Relaxed structures from a DFT study of C on Sb's site at the Ga core of the 30° Shockley partial in GaSb (F-43m)

They can include metastable forms and reference structures, such as a clean host or a free molecule. Learned potentials proposed many of the starting structures, and made any amorphous part.

The defect in the dipole's cell (CGa288Sb287, charge -1), relaxed in r2SCAN:
576
Lattice="23.1983 -21.2788 1.0439 21.9976 21.2788 -0.9209 0 0 17.3492" pbc="T T T"
Sb 13.517 10.187 -0.389
Ga 31.124 10.968 -0.256
Sb 18.616 6.64 -0.198
Ga 21.133 7.51 -0.163
Ga 28.731 7.491 -0.166
Sb 28.615 10.138 -0.214
Sb 21.097 10.166 -0.176
Ga 23.608 11.04 -0.169
Ga 16.045 11.064 -0.249
Sb 16.069 13.731 -0.217
Ga 26.104 14.576 -0.162
Sb 23.723 3.088 -0.075
Ga 18.677 3.985 -0.126
Ga 26.222 3.971 -0.098
Sb 26.206 6.623 -0.136
Sb 23.601 13.698 -0.133
Ga 18.596 14.601 -0.144
Sb 26.125 17.234 -0.084
Sb 18.656 17.26 -0.054
Ga 21.181 18.153 -0.026
Ga 16.462 0.448 0.059
Ga 23.837 0.435 0.054
Sb 14.02 -0.488 0.151
Ga 14.037 -3.154 0.308
Ga 29.064 -3.086 0.262
Sb 31.689 -7.493 0.433
Sb 34.219 -3.859 0.433
Ga 11.614 -6.845 0.507
Ga 34.206 -6.547 0.535
Sb 11.629 -4.228 0.511
Sb 9.103 -7.655 0.667
Ga 6.615 -3.145 0.772
Ga 36.754 -2.985 0.934
Sb 6.652 -0.463 0.934
Ga 4.216 0.474 1.046
Sb 44.59 -0.458 1.183
Ga 42.113 0.451 1.25
Sb 4.564 3.118 1.305
Sb 36.893 -0.326 1.41
Ga 7.12 3.986 1.374
Sb 7.176 6.65 1.478
Ga 37.291 4.093 1.613
Ga 9.714 7.505 1.69
Sb 12.361 3.045 1.831
Sb 37.214 6.717 1.766
Ga 12.256 11.108 1.752
Sb 34.783 3.37 1.9
Ga 14.869 3.978 1.949
Sb 14.816 6.639 1.861
Sb 32.387 10.061 1.895
Sb 17.315 10.182 1.933
Sb 10.37 -0.681 2.005
Ga 29.964 3.993 2.03
Sb 22.393 6.624 2.014
Sb 30.028 6.639 2.006
Ga 17.337 7.522 1.955
Ga 24.902 7.497 2.008
Sb 24.857 10.152 1.996
Ga 27.362 11.022 1.962
Ga 19.835 11.054 1.989
Sb 19.844 13.713 2.028
Sb 27.342 13.675 1.986
Ga 22.358 14.593 2.047
Sb 32.526 -0.396 2.131
Sb 19.947 3.092 2.067
Sb 27.481 3.092 2.071
Ga 22.451 3.97 2.078
Sb 22.404 17.251 2.135
Ga 24.912 18.146 2.112
Sb 25.141 -0.451 2.213
Ga 20.098 0.442 2.243
Ga 27.634 0.444 2.173
Ga 22.755 -17.267 2.349
Sb 17.611 -0.453 2.289
Ga 12.737 0.435 2.262
Ga 32.631 7.379 2.287
Sb 20.252 -18.162 2.383
Sb 22.814 -14.61 2.432
Ga 25.328 -13.726 2.441
Ga 22.82 -6.644 2.442
Sb 22.769 -3.989 2.371
Ga 17.751 -3.108 2.397
Ga 25.272 -3.102 2.375
Ga 17.738 -13.716 2.538
Sb 17.828 -11.07 2.526
Sb 25.362 -11.066 2.473
Ga 20.328 -10.185 2.477
Ga 27.878 -10.181 2.519
Sb 20.318 -7.531 2.458
Sb 27.877 -7.519 2.492
Ga 15.308 -6.675 2.541
Sb 15.273 -4.018 2.486
Sb 30.357 -3.959 2.475
Ga 32.863 -3.016 2.529
Ga 30.392 -6.621 2.574
Ga 10.341 -3.271 2.616
Sb 32.94 -11.091 2.684
Ga 12.837 -10.235 2.686
Sb 12.834 -7.593 2.699
Sb 35.475 -7.488 2.738
Ga 34.772 0.828 2.666
Ga 7.84 -6.735 2.826
Sb 7.848 -4.088 2.886
Ga 38.005 -6.625 2.98
Ga 8.113 0.445 2.995
Sb 38.052 -3.958 3.071
Ga 40.607 -3.114 3.167
Sb 3.049 -0.463 3.22
Ga 0.575 0.454 3.286
Sb 40.867 -0.46 3.4
Ga 38.402 0.429 3.502
Sb 8.431 3.065 3.529
Sb 38.513 3.113 3.729
Ga 10.998 3.885 3.923
Sb 10.995 6.578 3.892
Ga 35.555 7.383 3.896
Sb 13.518 10.187 3.949
Ga 33.65 4.696 3.985
C 33.603 6.738 3.967
Ga 13.517 7.506 4.004
Ga 31.13 11.039 4.018
Sb 18.609 6.634 4.141
Ga 28.664 7.484 4.117
Sb 28.627 10.145 4.107
Ga 16.041 11.073 4.088
Sb 16.057 13.742 4.119
Sb 16.154 3.092 4.161
Sb 31.322 3.217 4.154
Ga 18.67 3.977 4.215
Ga 26.211 3.966 4.23
Sb 26.159 6.62 4.174
Ga 21.126 7.508 4.176
Sb 21.095 10.166 4.16
Ga 23.606 11.043 4.166
Sb 23.611 13.703 4.202
Ga 18.586 14.603 4.199
Ga 26.118 14.586 4.171
Sb 26.161 17.246 4.249
Ga 31.324 0.514 4.309
Sb 23.717 3.083 4.256
Sb 18.637 17.261 4.294
Ga 21.158 18.153 4.318
Sb 21.39 -0.46 4.396
Sb 28.852 -0.401 4.393
Ga 16.295 0.445 4.427
Ga 23.877 0.431 4.372
Sb 23.992 -18.161 4.51
Ga 26.515 -17.264 4.525
Ga 21.496 -3.117 4.529
Sb 13.794 -0.479 4.544
Ga 19 -17.269 4.569
Sb 19.052 -14.612 4.644
Sb 26.584 -14.605 4.614
Ga 21.556 -13.723 4.607
Sb 21.59 -11.066 4.639
Ga 24.098 -10.178 4.637
Sb 24.09 -7.52 4.618
Ga 19.041 -6.681 4.627
Ga 26.602 -6.632 4.645
Sb 19.004 -4.018 4.562
Sb 26.559 -3.972 4.565
Ga 14.01 -3.13 4.646
Ga 29.069 -3.055 4.605
Ga 29.111 -13.724 4.68
Sb 29.153 -11.058 4.701
Ga 16.528 -10.268 4.703
Sb 16.546 -7.595 4.691
Sb 14.037 -11.224 4.799
Ga 31.679 -10.17 4.824
Sb 31.696 -7.491 4.767
Ga 11.55 -6.66 4.849
Sb 34.242 -3.86 4.764
Ga 34.216 -6.548 4.867
Sb 11.525 -3.988 4.862
Sb 9.081 -7.592 4.979
Ga 6.675 -3.158 5.104
Ga 36.801 -3.029 5.245
Sb 6.918 -0.487 5.213
Ga 34.865 0.823 5.163
Ga 4.418 0.447 5.338
Sb 44.502 -0.457 5.552
Ga 42.022 0.453 5.631
Sb 4.592 3.107 5.631
Sb 37.133 -0.398 5.684
Ga 7.135 3.979 5.693
Ga 32.651 7.378 5.681
Sb 7.187 6.646 5.803
Ga 37.327 4.083 5.93
Sb 37.229 6.711 5.914
Sb 34.817 3.351 5.994
Ga 9.721 7.504 6.021
Sb 32.389 10.056 6.105
Ga 12.255 11.109 6.089
Sb 12.322 3.026 6.188
Sb 14.803 6.623 6.205
Sb 30.046 6.649 6.201
Ga 14.849 3.955 6.294
Ga 29.951 4.005 6.272
Ga 17.327 7.512 6.293
Ga 24.899 7.496 6.339
Sb 17.311 10.176 6.266
Sb 24.856 10.15 6.328
Ga 19.833 11.048 6.325
Ga 27.361 11.017 6.276
Sb 27.336 13.67 6.326
Sb 32.759 -0.332 6.418
Sb 19.953 3.093 6.402
Sb 27.473 3.096 6.402
Ga 22.455 3.971 6.414
Sb 22.392 6.625 6.352
Sb 19.848 13.707 6.36
Ga 22.361 14.592 6.378
Ga 24.921 18.152 6.436
Ga 20.125 0.442 6.537
Ga 27.582 0.447 6.546
Sb 22.413 17.251 6.461
Sb 17.645 -0.458 6.558
Sb 25.104 -0.453 6.574
Sb 20.234 -18.161 6.722
Ga 22.743 -17.265 6.689
Sb 22.765 -3.99 6.711
Ga 17.754 -3.113 6.718
Ga 25.267 -3.104 6.712
Sb 22.806 -14.608 6.768
Ga 17.749 -13.708 6.784
Ga 25.321 -13.717 6.78
Sb 25.363 -11.058 6.809
Ga 20.33 -10.183 6.809
Sb 20.315 -7.53 6.798
Sb 27.887 -7.508 6.827
Ga 22.817 -6.645 6.779
Sb 15.276 -4.022 6.8
Sb 30.384 -3.936 6.805
Ga 32.896 -2.975 6.845
Ga 12.569 0.419 6.764
Sb 17.831 -11.064 6.859
Ga 12.837 -10.237 6.938
Ga 27.881 -10.172 6.858
Ga 15.315 -6.679 6.857
Ga 30.407 -6.605 6.905
Sb 32.942 -11.093 7.019
Sb 12.838 -7.597 6.956
Sb 35.471 -7.489 7.079
Ga 10.31 -3.266 7.141
Ga 7.832 -6.744 7.17
Ga 37.999 -6.628 7.328
Sb 7.824 -4.101 7.263
Sb 38.039 -3.96 7.43
Ga 40.587 -3.106 7.518
Sb 3.104 -0.455 7.48
Ga 7.939 0.472 7.502
Ga 0.626 0.455 7.562
Sb 10.292 -0.673 7.754
Sb 40.754 -0.444 7.793
Ga 38.265 0.494 7.937
Sb 8.391 3.087 7.887
Sb 38.495 3.148 8.085
Sb 10.984 6.585 8.236
Sb 33.606 6.683 8.153
Ga 36.097 7.537 8.172
Ga 10.976 3.896 8.273
Ga 33.655 4.041 8.282
Ga 13.512 7.507 8.344
Sb 13.517 10.187 8.286
Ga 31.126 10.964 8.293
Ga 28.729 7.488 8.386
Sb 28.618 10.136 8.43
Ga 16.045 11.064 8.424
Sb 16.173 3.088 8.497
Sb 31.185 3.14 8.464
Ga 18.677 3.986 8.549
Sb 18.614 6.641 8.478
Sb 26.202 6.624 8.484
Ga 21.13 7.511 8.513
Sb 21.096 10.167 8.498
Ga 23.607 11.041 8.5
Sb 16.068 13.73 8.451
Sb 23.6 13.699 8.541
Ga 18.596 14.599 8.531
Ga 26.103 14.577 8.507
Ga 31.404 0.502 8.555
Sb 23.722 3.089 8.594
Ga 26.219 3.974 8.562
Sb 26.124 17.235 8.59
Sb 18.657 17.258 8.619
Ga 21.181 18.153 8.649
Sb 21.345 -0.448 8.746
Sb 28.915 -0.437 8.688
Ga 16.462 0.448 8.732
Ga 23.836 0.436 8.723
Sb 24.003 -18.161 8.836
Ga 26.525 -17.266 8.849
Sb 14.019 -0.488 8.824
Ga 18.999 -17.265 8.911
Sb 26.589 -14.608 8.94
Ga 21.525 -13.729 8.931
Sb 19.003 -3.99 8.9
Sb 26.554 -3.983 8.899
Ga 21.496 -3.101 8.866
Ga 29.065 -3.086 8.935
Sb 19.008 -14.607 8.951
Ga 29.117 -13.735 9.01
Sb 21.585 -11.071 8.973
Sb 29.153 -11.066 9.036
Ga 16.573 -10.194 9.039
Ga 24.093 -10.185 8.974
Sb 16.562 -7.54 9.03
Sb 24.089 -7.527 8.953
Ga 19.054 -6.647 8.966
Ga 26.6 -6.641 8.979
Ga 14.037 -3.154 8.978
Sb 14.084 -11.083 9.117
Sb 31.69 -7.495 9.105
Sb 34.226 -3.863 9.103
Ga 31.677 -10.174 9.159
Ga 11.614 -6.844 9.171
Ga 34.208 -6.55 9.206
Sb 11.629 -4.227 9.182
Sb 9.103 -7.658 9.283
Ga 6.614 -3.144 9.449
Ga 36.773 -3.025 9.605
Sb 6.651 -0.463 9.613
Ga 4.214 0.474 9.722
Sb 44.59 -0.457 9.856
Ga 42.112 0.451 9.917
Sb 4.562 3.118 9.979
Sb 36.93 -0.382 10.082
Ga 7.118 3.986 10.05
Sb 7.171 6.65 10.155
Ga 37.309 4.058 10.3
Sb 37.337 6.694 10.335
Ga 9.71 7.503 10.366
Ga 32.385 7.548 10.403
Ga 12.254 11.105 10.427
Sb 12.361 3.044 10.506
Sb 34.824 3.226 10.489
Sb 14.818 6.64 10.539
Sb 32.355 10.184 10.488
Ga 14.869 3.978 10.624
Sb 29.911 6.63 10.597
Ga 17.341 7.523 10.634
Sb 17.316 10.184 10.609
Ga 27.367 11.019 10.613
Sb 10.369 -0.683 10.681
Sb 19.951 3.096 10.741
Sb 27.475 3.09 10.737
Ga 29.963 3.976 10.667
Sb 22.411 6.627 10.681
Ga 24.928 7.496 10.66
Sb 24.863 10.15 10.662
Ga 19.837 11.053 10.665
Sb 19.845 13.712 10.704
Sb 27.347 13.671 10.652
Ga 22.36 14.591 10.723
Sb 32.515 -0.429 10.803
Ga 27.625 0.438 10.841
Ga 22.457 3.973 10.75
Sb 22.404 17.25 10.812
Ga 24.913 18.144 10.788
Sb 25.133 -0.452 10.885
Ga 12.736 0.434 10.937
Ga 20.101 0.446 10.915
Ga 22.754 -17.266 11.02
Sb 22.769 -3.987 11.043
Ga 25.271 -3.104 11.046
Sb 17.613 -0.448 10.962
Sb 20.251 -18.162 11.051
Sb 22.799 -14.61 11.091
Ga 25.317 -13.729 11.109
Sb 25.357 -11.07 11.145
Ga 20.338 -10.18 11.147
Sb 20.324 -7.526 11.13
Ga 22.824 -6.642 11.113
Sb 30.35 -3.975 11.148
Ga 17.754 -3.103 11.069
Ga 17.827 -13.713 11.167
Sb 17.842 -11.062 11.194
Ga 27.873 -10.187 11.192
Sb 27.871 -7.527 11.165
Ga 15.314 -6.666 11.21
Ga 30.387 -6.634 11.247
Sb 15.274 -4.011 11.157
Ga 32.859 -3.044 11.2
Ga 12.86 -10.234 11.325
Ga 10.342 -3.275 11.289
Ga 34.804 0.717 11.334
Sb 32.938 -11.093 11.358
Sb 12.838 -7.59 11.366
Sb 35.474 -7.493 11.412
Ga 7.853 -6.763 11.476
Sb 7.854 -4.109 11.551
Ga 38.009 -6.646 11.657
Sb 38.063 -3.985 11.746
Ga 8.112 0.442 11.673
Ga 40.613 -3.122 11.843
Sb 3.047 -0.464 11.895
Ga 0.572 0.455 11.961
Sb 40.885 -0.468 12.075
Ga 38.418 0.399 12.179
Sb 8.43 3.062 12.205
Sb 38.532 3.088 12.409
Ga 36.101 7.551 12.528
Ga 10.997 3.883 12.598
Sb 10.993 6.577 12.567
Sb 33.582 6.777 12.649
Sb 13.517 10.186 12.625
Ga 33.633 4.172 12.659
Ga 13.516 7.505 12.679
Ga 31.112 11.031 12.692
Sb 16.157 3.094 12.836
Sb 31.213 3.094 12.829
Sb 18.624 6.637 12.817
Sb 26.168 6.622 12.845
Ga 28.666 7.508 12.783
Sb 21.103 10.165 12.835
Sb 28.613 10.157 12.781
Ga 23.617 11.038 12.84
Ga 16.042 11.07 12.767
Sb 16.058 13.738 12.801
Ga 26.127 14.578 12.845
Sb 23.724 3.089 12.931
Ga 18.675 3.979 12.891
Ga 26.22 3.967 12.904
Ga 21.15 7.507 12.852
Sb 23.618 13.698 12.877
Ga 18.586 14.6 12.876
Sb 26.165 17.24 12.923
Ga 23.883 0.438 13.047
Ga 31.278 0.416 12.984
Sb 18.637 17.258 12.974
Ga 21.158 18.152 12.995
Sb 28.807 -0.452 13.065
Sb 21.396 -0.448 13.07
Ga 16.297 0.447 13.102
Sb 23.989 -18.159 13.184
Ga 19.013 -17.271 13.245
Ga 26.512 -17.265 13.201
Sb 19.018 -3.993 13.236
Sb 26.541 -3.994 13.239
Ga 21.509 -3.102 13.203
Sb 13.796 -0.478 13.219
Sb 19.066 -14.614 13.319
Sb 26.571 -14.607 13.288
Ga 21.565 -13.728 13.283
Sb 21.588 -11.069 13.314
Ga 24.094 -10.186 13.312
Sb 24.083 -7.529 13.292
Ga 19.072 -6.647 13.301
Ga 26.593 -6.65 13.319
Ga 14.011 -3.129 13.321
Ga 29.047 -3.096 13.279
Ga 29.1 -13.726 13.354
Sb 29.147 -11.06 13.376
Ga 16.599 -10.188 13.377
Sb 16.581 -7.537 13.365
Sb 31.693 -7.498 13.442
Sb 34.242 -3.872 13.44
Sb 14.116 -11.093 13.471
Ga 31.675 -10.175 13.499
Ga 11.556 -6.666 13.523
Ga 34.215 -6.557 13.542
Sb 11.527 -3.992 13.536
Sb 9.085 -7.598 13.651
Ga 6.686 -3.182 13.779
Ga 34.895 0.713 13.848
Ga 36.813 -3.069 13.921
Sb 6.921 -0.503 13.888
Ga 4.421 0.44 14.012
Sb 44.504 -0.458 14.23
Ga 42.025 0.453 14.312
Sb 4.593 3.103 14.305
Sb 37.177 -0.452 14.366
Ga 7.133 3.979 14.368
Sb 7.183 6.646 14.476
Ga 37.338 4.065 14.592
Sb 37.346 6.699 14.679
Ga 9.717 7.503 14.695
Sb 34.869 3.207 14.759
Ga 12.254 11.108 14.764
Sb 12.323 3.025 14.863
Sb 14.806 6.623 14.878
Ga 32.382 7.558 14.921
Sb 17.314 10.175 14.943
Sb 32.352 10.192 14.866
Ga 14.85 3.954 14.968
Ga 29.954 3.979 14.986
Sb 22.416 6.627 15.034
Sb 29.905 6.633 14.957
Ga 17.333 7.511 14.966
Ga 24.934 7.494 15.035
Sb 24.863 10.147 15.01
Ga 19.837 11.046 15
Ga 27.365 11.015 14.972
Sb 19.85 13.706 15.035
Sb 27.341 13.666 15.008
Sb 32.744 -0.369 15.087
Sb 19.958 3.096 15.078
Sb 27.467 3.089 15.083
Ga 22.462 3.972 15.091
Ga 22.365 14.59 15.052
Sb 22.414 17.249 15.136
Ga 24.924 18.148 15.11
Sb 17.648 -0.453 15.234
Ga 20.129 0.446 15.214
Ga 27.576 0.437 15.225
Sb 25.098 -0.456 15.251
Sb 20.236 -18.16 15.403
Ga 22.744 -17.265 15.368
Sb 22.765 -3.989 15.388
Ga 17.757 -3.108 15.395
Ga 25.266 -3.107 15.389
Ga 12.57 0.417 15.438
Sb 22.796 -14.608 15.456
Ga 17.835 -13.71 15.507
Ga 25.312 -13.72 15.461
Sb 17.844 -11.06 15.541
Sb 25.358 -11.062 15.486
Ga 20.339 -10.179 15.49
Ga 27.876 -10.178 15.534
Sb 20.321 -7.525 15.475
Sb 27.881 -7.516 15.503
Ga 15.32 -6.67 15.538
Ga 22.821 -6.644 15.456
Sb 15.278 -4.015 15.477
Sb 30.372 -3.953 15.48
Ga 32.885 -3.003 15.522
Ga 12.859 -10.238 15.649
Sb 12.842 -7.595 15.637
Ga 30.4 -6.617 15.581
Sb 32.94 -11.093 15.694
Sb 35.469 -7.489 15.756
Ga 10.312 -3.271 15.816
Ga 7.847 -6.774 15.867
Sb 7.831 -4.123 15.945
Ga 37.998 -6.631 16.012
Sb 38.034 -3.964 16.123
Ga 40.583 -3.107 16.195
Sb 3.105 -0.458 16.155
Ga 0.628 0.455 16.239
Ga 7.94 0.469 16.174
Sb 10.292 -0.676 16.427
Sb 40.757 -0.444 16.474
Ga 38.27 0.499 16.622
Sb 8.392 3.086 16.559
Sb 38.497 3.154 16.765
Ga 10.976 3.897 16.946
Sb 10.984 6.585 16.907
Ga 36.093 7.535 16.883
Ga 33.655 4.047 16.984
Ga 13.512 7.508 17.016
Sb 33.607 6.688 17.123
Ga 31.405 0.499 17.228
Sb 16.173 3.088 17.172
Sb 31.189 3.138 17.17
Sb 21.345 -0.448 17.423
Sb 28.915 -0.437 17.363
Sb 24.005 -18.162 17.514
Ga 26.527 -17.268 17.524
Ga 21.496 -3.102 17.543
Ga 19.001 -17.261 17.594
Sb 26.59 -14.609 17.616
Ga 21.53 -13.728 17.639
Sb 24.089 -7.526 17.631
Ga 19.054 -6.647 17.642
Sb 19.003 -3.991 17.577
Sb 26.553 -3.983 17.576
Sb 19.015 -14.606 17.693
Ga 29.118 -13.734 17.685
Sb 21.586 -11.07 17.656
Sb 29.153 -11.065 17.712
Ga 16.572 -10.195 17.718
Ga 24.094 -10.184 17.653
Sb 16.562 -7.541 17.708
Ga 26.6 -6.64 17.656
Sb 14.084 -11.085 17.825
Ga 31.677 -10.173 17.835
